tetragonal CuAl$_8$ (I4/mmm, tetragonal) by hybrid DFT (HSE06) => lowest optical phonon at the zone centre (negative if imaginary) 80.31 cm⁻¹
tetragonal MgIn$_2$Se$_4$ (I$\bar{4}$, tetragonal) by r²SCAN+D3(BJ) => energy relative to the R-3m structure 6.46 meV/atom